{"formula": "wurtzite ZnO", "sg": "P63mc", "case": "As on Zn's site, charge +2, spin 1/2, about C3v symmetry, nucleus: Zn with 4 O at 1.94 to 2.16 Å, 3.35 Å from the atom with the most spin, mean of 3 alike", "xc": "r2SCAN on HSE06 geometries", "remark": "this charge is never the stable one; the isotropic part lacks core polarization", "isotropic ⁶⁷Zn hyperfine coupling a [MHz]": 2.64, "axial ⁶⁷Zn hyperfine coupling b (A∥ = a + 2b) [MHz]": 0.26}
{"formula": "InGaZnO4", "sg": "P2/m", "case": "interstitial F next to interstitial F, Ga and Zn ordered in rows, charge -1, spin 1/2, about Cs symmetry, nucleus: Zn with 6 O at 2.00 to 2.29 Å, 2.24 Å from the atom with the most spin", "xc": "DD-PBE0 on HSE06 geometries", "remark": "this charge is never the stable one; the isotropic part lacks core polarization", "isotropic ⁶⁷Zn hyperfine coupling a [MHz]": -21.3, "axial ⁶⁷Zn hyperfine coupling b (A∥ = a + 2b) [MHz]": -1.58}
{"formula": "diamond cubic silicon", "case": "zinc-gallium pair (Zn_Si–Ga_Si), charge 0, spin 1/2, about Cs symmetry, nucleus: Zn with 3 Si at 2.32 to 2.40 Å, part of the defect, 2.39 Å from the atom with the most spin", "xc": "PBEsol on HSE06 geometries", "remark": "probably depends on the cell's size; the isotropic part lacks core polarization", "isotropic ⁶⁷Zn hyperfine coupling a [MHz]": -4.53, "axial ⁶⁷Zn hyperfine coupling b (A∥ = a + 2b) [MHz]": 5.84}